DFT results

1. wurtzite GaN in P63mc, interstitial Ti, charge +3, spin 1/2, about Cs symmetry: PBEsol on HSE06 geometries summed spin population Σρ(Ga) 0.11 electrons, summed spin population Σρ(N) 0.14 electrons, summed spin population Σρ(Ti) 0.75 electrons
2. InGaZnO4 in P2/m, monoclinic, N at an interstitial site (N_i), Ga and Zn arranged in rows, +2 charge state, total spin 1/2, symmetry close to Cs: PBEsol on HSE06 geometries summed spin population Σρ(Ga) 0.00 electrons, summed spin population Σρ(In) 0.01 electrons, summed spin population Σρ(N) 0.61 electrons, summed spin population Σρ(O) 0.36 electrons, summed spin population Σρ(Zn) 0.01 electrons